Computed values

At the HSE06 (relaxed in HSE06) level, V_O in low-density a-InGaZnO4 (5.24 g/cm³) (168-atom sample no. 2) (remark: a learned potential made the glass; not checked against measurements) shows a percolation barrier for migration, referenced to the deepest site, charge +2 of 1.56 eV.